DFT results

* Sr3Mg2Ag7 in R-3m: r2SCAN ε1 at 633 nm -14, imaginary part of the dielectric function at 633 nm 6.6
* iron distannide in I4/mcm: r2SCAN mean ε2 over 800–2500 nm (interband only, no Drude term) 45
* CsKSnO3 in C2/c: r2SCAN average volume per atom 19.6 Å^3/atom
* SrLaFe2O6 in R32: r2SCAN+U C_abs/V of a small sphere in water (400–700 nm) 7.0 μm²/μm³, C_abs/V of a small sphere in water (700–1350 nm) 16 μm²/μm³
* Ca3Pd8Ag in R3m: r2SCAN R(450 nm) 49 %, R(550 nm) 56 %, R(633 nm) 62 %, R(650 nm) 62 %
* LuHfH4 in P4/mmm: r2SCAN worst-axis ρ0λ 51.0 ×10⁻¹⁶ Ω m²
* BaMg3Sn2 in C2/m: r2SCAN stiffness matrix element C44 28.0 GPa, stiffness matrix element C55 26.6 GPa, stiffness matrix element C66 23.2 GPa, stiffness matrix element C15 -7.4 GPa, stiffness matrix element C25 4.4 GPa, stiffness matrix element C35 3.7 GPa
* Cu2AuZn3 in Cmmm: r2SCAN g(EF) 0.25 per eV per atom
* Cs2SiB4O9 in C2: r2SCAN + spin-orbit coupling spin-orbit-induced spin splitting in the valence band 0.00 meV, spin splitting of the conduction band 0.00 meV
* Ti3FeAl3Ge2 in P-62m: r2SCAN shortest Fe–Al distance 2.44 Å, shortest Ti–Fe distance 2.51 Å, shortest Al–Ge distance 2.52 Å
* MgSnGeO5 in C2/c: r2SCAN effective mass of electrons 0.32 m_e
* Ta3AuN in Cmcm: r2SCAN C_abs/V of a small sphere in water (400–700 nm) 12 μm²/μm³, C_abs/V of a small sphere in water (700–1350 nm) 4.3 μm²/μm³